Calculated properties

We ran r2SCAN on tetragonal Sr-Ca-Zn-Ga compound Sr2CaZn4Ga3 [P-4m2, no. 115] and found that its reflectance at 450 nm is 61 %, its reflectance at 550 nm is 59 %, its reflectance at 633 nm is 57 % and its reflectance at 650 nm is 56 %.

When TaWSi4 [C2/m] is calculated with r2SCAN, the reflectance at 450 nm is 49 %, the reflectance at 550 nm is 50 %, the reflectance at 633 nm is 43 % and the reflectance at 650 nm is 42 %.

When tetragonal Tl4PoSe5 [I4/m, no. 87] is calculated with r2SCAN+rVV10, the reflectance at 450 nm is 57 %, the reflectance at 550 nm is 66 %, the reflectance at 633 nm is 63 % and the reflectance at 650 nm is 63 %.

We ran r2SCAN on SrCuGa2Si [Imm2] and found that its reflectance at 450 nm is 56 %, its reflectance at 550 nm is 52 %, its reflectance at 633 nm is 46 % and its reflectance at 650 nm is 46 %.

When tetragonal Li-Sc-Tl compound LiScTl2 [P4/mmm, no. 123] is calculated with r2SCAN, the reflectance at 450 nm is 58 %, the reflectance at 550 nm is 62 %, the reflectance at 633 nm is 64 % and the reflectance at 650 nm is 64 %.

We ran r2SCAN on tetragonal zirconium silicide Zr8Si [I4/mmm, no. 139] and found that its reflectance at 450 nm is 54 %, its reflectance at 550 nm is 57 %, its reflectance at 633 nm is 60 % and its reflectance at 650 nm is 62 %.

When monoclinic titanium carbide Ti4C3 [C2/m, no. 12] is calculated with r2SCAN, the reflectance at 450 nm is 43 %, the reflectance at 550 nm is 44 %, the reflectance at 633 nm is 45 % and the reflectance at 650 nm is 46 %.

We ran r2SCAN on tetragonal lanthanum silver zinc germanide La2AgZn4Ge3 [P-4m2, no. 115] and found that its reflectance at 450 nm is 54 %, its reflectance at 550 nm is 55 %, its reflectance at 633 nm is 55 % and its reflectance at 650 nm is 55 %.

When CaSc4In5 [P4/mmm] is calculated with r2SCAN, the reflectance at 450 nm is 55 %, the reflectance at 550 nm is 55 %, the reflectance at 633 nm is 57 % and the reflectance at 650 nm is 57 %.

When tetragonal Mg-Ag-In compound Mg4AgIn5 [P4/mmm, no. 123] is calculated with r2SCAN, the reflectance at 450 nm is 82 %, the reflectance at 550 nm is 85 %, the reflectance at 633 nm is 81 % and the reflectance at 650 nm is 80 %.

When tetragonal barium nickel silicide BaNiSi [P4/nmm, no. 129] is calculated with r2SCAN+rVV10, the reflectance at 450 nm is 37 %, the reflectance at 550 nm is 44 %, the reflectance at 633 nm is 44 % and the reflectance at 650 nm is 46 %.

When orthorhombic Nb-Rh-Zn compound Nb14RhZn [Cmmm, no. 65] is calculated with r2SCAN, the reflectance at 450 nm is 55 %, the reflectance at 550 nm is 63 %, the reflectance at 633 nm is 66 % and the reflectance at 650 nm is 66 %.

We ran r2SCAN on Sc3P2Se [I4/mmm] and found that its reflectance at 450 nm is 35 %, its reflectance at 550 nm is 33 %, its reflectance at 633 nm is 32 % and its reflectance at 650 nm is 32 %.

When tetragonal tantalum chromium phosphide TaCrP [P4/nmm, no. 129] is calculated with r2SCAN, the reflectance at 450 nm is 59 %, the reflectance at 550 nm is 58 %, the reflectance at 633 nm is 55 % and the reflectance at 650 nm is 55 %.

We ran r2SCAN on cubic Sc4P3S [Pm-3m, no. 221] and found that its reflectance at 450 nm is 36 %, its reflectance at 550 nm is 34 %, its reflectance at 633 nm is 33 % and its reflectance at 650 nm is 33 %.

When CoNi7 [Fm-3m] is calculated with r2SCAN, the reflectance at 450 nm is 65 %, the reflectance at 550 nm is 66 %, the reflectance at 633 nm is 69 % and the reflectance at 650 nm is 69 %.